Simulation summary

According to r²SCAN+rVV10, H₂S on F-passivated α-Al₂O₃(0001) with 5.1 terminal and 5.1 bridging F per nm² (molecularly adsorbed at 0.73 per nm²) has a shortest bond length between an S atom of the adsorbate and an Al atom of the surface of 2.51 angstrom and a largest change in S-H bond length on adsorption of 0.004 angstrom.